When AcRbF4 in P4/mmm, #123 is calculated with DFT-r2SCAN, the in-plane (ab) electron effective mass is 0.54 m_e and the conduction-band effective mass along c is 0.52 m_e.

We ran DFT-r2SCAN on Cu4BaP2 in R-3m, #166 and found that its rigidity modulus is 26.5 GPa, its Young's modulus (Y) is 72.6 GPa, its Poisson's ratio ν is 0.37, its density is 6.48 g/cm³, its bulk modulus −V(∂P/∂V) is 93.7 GPa and its elastic anisotropy index Aᵁ is 11.

When TiPbRbCl6 in P1, #1 is calculated with r²SCAN+U+rVV10, the mean combined spin moment of each Ti atom and the polarization it induces is 1 μB.

We ran DFT-r2SCAN on In3AuCa3Si2 in P-62m, #189 and found that its interband ε2 at 0.5 eV is 7.5, its interband ε2 at 0.75 eV is 9.2, its interband ε2 at 1 eV is 16, its interband ε2 at 1.25 eV is 32, its interband ε2 at 1.5 eV is 36 and its interband ε2 at 2 eV is 32.

We ran r²SCAN+U+rVV10 on Rb2CrBr2Cl2 in Cmce and found that its mean combined spin moment of each Cr atom and the polarization it induces is 4 μB.

When WNbCaO6 in Pc, #7 is calculated with r²SCAN+U, the bulk modulus B is 160 GPa.

We ran DFT-r2SCAN on Y4PdSn3 in Pmm2 and found that its absorption cross section per unit volume of a small sphere in water from 400 to 700 nm is 18 μm²/μm³ and its absorption cross section per unit volume of a small sphere in water from 700 to 1350 nm is 7.1 μm²/μm³.

When HgZnTe2 in Pmc21 is calculated with r²SCAN+rVV10, the minimum Zn–Te interatomic distance is 2.63 Å and the minimum Hg–Te interatomic distance is 2.81 Å.